- gas-phase formation of Ti(NH2)4 and HF from Ti(NH2)3F and NH3 by protonolysis: ωB97X-D3(BJ) length of the newly formed Ti–N bond in the first product 1.89 Å, Mayer bond order of the first product's new titanium–nitrogen bond 1.06, Hirshfeld partial charge on the Ti atom of the first product 0.58 e, length of the newly formed H–F bond in the second product 0.93 Å, second-product Mayer bond order for the newly created H–F bond 0.97
- second intermediate in the aqueous cleavage of the Ti-N bond of Ti(OOH)(OH)2-NHTi(OH)3 (a cluster model of titanium nitride in peroxide) by H2O2 (keeping its O-O bond), 3 further explicit waters, etchant at 1 mol/L, a path on which the metal first binds the new group; at this point: with the bond whole and a new group other than water on the metal: B3LYP-D4/C-PCM internuclear distance of the scissile Ti–N bond to the leaving group 2.206 Å
- second transition state in the aqueous cleavage of the Ti-N bond of TiF3-NHTi(OH)3 (a cluster model of the oxidised surface of a nitride of Ti) by HO2⁻ (keeping its O-O bond), 3 further explicit waters, etchant at 1 mol/L, a path on which the metal first binds the new group; at this point: H transfer: B3LYP-D4/C-PCM internuclear distance of the scissile Ti–N bond to the leaving group 2.184 Å, imaginary frequency (absolute value) 455 cm^-1